DFT results

We ran r2SCAN on LaPdP (P63/mmc) and found that its mean interband ε2 from 800 to 2500 nm is 4.2.
We ran r²SCAN+rVV10 on Cs2LiAsI6 (Fm-3m) and found that its nearest neighbours (As–I) is 2.86 Å, its nearest neighbours (Li–I) is 2.95 Å and its nearest neighbours (Cs–I) is 4.11 Å.
When CsBiZn2Br8 (R-3) is calculated with r²SCAN+rVV10, the distance to the next valence band is 0.00 eV.
When K3Y2US6 (C2/m) is calculated with r²SCAN+rVV10, the electrons per atom (filled shells, S 3p) is 4.9 and the band centre from the valence band top (filled shells, S 3p) is -3.86 eV.
When Ra2CeAg5S6 (C2/m) is calculated with r2SCAN, the volume is 24.5 Å³ per atom.
We ran r2SCAN on ZrCrMn (Imma) and found that its mean Bader charge (Zr) is 1.16 e, its mean Bader charge (Cr) is -0.42 e and its mean Bader charge (Mn) is -0.74 e.
We ran r2SCAN on V6Cr5Mn (Immm) and found that its net moment is 0.29 μB per atom.
We ran r2SCAN on LuFe2B2 (I4/mmm) and found that its bulk modulus is 195 GPa.
We ran r²SCAN+rVV10 on C7H12Cl3CuNO (P-1) and found that its energy above hull is 101 meV/atom, its cohesive energy is 4.29 eV/atom and its density is 1.82 g/cm³.
We ran r2SCAN on SrMgSn (Pnma) and found that its colour CIELAB (L*) is 79, its colour CIELAB (a*) is -2, its colour CIELAB (b*) is 0.00 and its colour CIELAB (C*) is 2.
When NiSO4 (P21/m) is calculated with r²SCAN+U+rVV10, the hole density of states mass is 5.0 m_e, the effective density of valence states at 300 K is 2.8e+20 per cm³ and the distance to the next valence band of its spin is 0.40 eV.
We ran r²SCAN+U+rVV10 on Cs3NaMn2Cl9 (P-3m1) and found that its volume is 26.6 Å³ per atom.
When CsRbPtSe2 (Imm2) is calculated with r²SCAN+rVV10, the nearest neighbours (Pt–Se) is 2.49 Å, the nearest neighbours (Rb–Se) is 3.51 Å and the nearest neighbours (Cs–Se) is 3.55 Å.
When TiVMoCo (P4mm) is calculated with r2SCAN, the volume is 13.9 Å³ per atom.
When KBS4O14 (Cc) is calculated with r2SCAN, the elastic constant (C46) is 0.5 GPa.
When AuSnSe2 (R-3m) is calculated with r²SCAN+rVV10, the states at Fermi level with spin-orbit coupling is 0.45 per eV per atom.
When Sc2PdSn (P21/m) is calculated with r2SCAN, the permittivity at 633 nm (ε1) is -2.0 and the permittivity at 633 nm (ε2) is 18.
When AgGeF5 (C2/c) is calculated with r2SCAN, the density is 4.61 g/cm³.
When Mg2SeBr2 (R-3m) is calculated with r²SCAN+rVV10, the energy above hull is 2 meV/atom, the cohesive energy is 3.47 eV/atom and the density is 3.97 g/cm³.
We ran r2SCAN on Sc2MgAg (Fm-3m) and found that its volume is 21.3 Å³ per atom.
When Ca4MgCu (F-43m) is calculated with r2SCAN, the quadrupole coupling size (Cu) is 15.0 MHz and the highest NQR line (Cu) is 7.49 MHz.
When Sc5Mg3 (P4/mmm) is calculated with r2SCAN, the energy of formation is -0.03 eV per atom.
We ran r2SCAN on Fe2IrPt (Cmmm) and found that its nearest neighbours (Fe–Ir) is 2.64 Å and its nearest neighbours (Fe–Pt) is 2.64 Å.
When NbRuPdPt (Pmmm) is calculated with r2SCAN, the quadrupole coupling size (Ru) is 48.2 MHz, the highest NQR line (Ru) is 13.6 MHz, the field gradient Vzz (Pd) is -3.19 ×10²¹ V/m², the field gradient's asymmetry (Pd) is 0.06, the quadrupole coupling size (Pd) is 51.0 MHz and the highest NQR line (Pd) is 15.3 MHz.